DFT results

Imm2 Cu2SnTe3(010) on I41/amd ZrSiO4(100) by r2SCAN+rVV10 (remark: this method failed a lab check: work of separation) -> ideal work of separation 0.51 J m⁻²
Imm2 Cu2SnTe3(010) on Cmcm Pd3Te2(010) by r2SCAN+rVV10 -> ideal work of separation 0.91 J m⁻², shortest distance across the interface 2.62 Å, contact potential difference Φ(Cu2SnTe3) − Φ(Pd3Te2) -0.35 eV
tetragonal MgSiAs2(001) on a tetragonal Cu2CdGeSe4(001) substrate by r2SCAN+rVV10 -> ideal work of separation 0.79 J m⁻², shortest distance across the interface 2.29 Å, dipole potential step across the interface 1.09 eV
tetragonal NdOBr(001) on a K2NiF4-type Ba2ZrS4(001) substrate by r2SCAN+rVV10 -> ideal work of separation 0.24 J m⁻², shortest distance across the interface 3.34 Å, dipole potential step across the interface 0.03 eV
Os(0001)/Pt2Si(100) (ThH2 structure) by r2SCAN+rVV10 -> ideal work of separation 4.13 J m⁻², W_adh (upper limit 2 × metal surface energy) 4.13 J m⁻², angle of contact 82 °, interface spacing 2.12 Å
orthorhombic MoP2(010) on a wurtzite-stannite Cu2CdSiSe4(110) substrate by r2SCAN+rVV10 (remark: this method failed a lab check: work of separation) -> ideal work of separation 0.57 J m⁻²
Fd-3m LaMg2(100) on I4/mmm Ca4As2O(001) by r2SCAN+rVV10 (remark: this method failed a lab check: work of separation) -> ideal work of separation 1.21 J m⁻²
orthorhombic GeS(100) on a hexagonal BN(0001) substrate by r2SCAN+rVV10 -> ideal work of separation 0.34 J m⁻², shortest distance across the interface 3.33 Å, dipole potential step across the interface 0.29 eV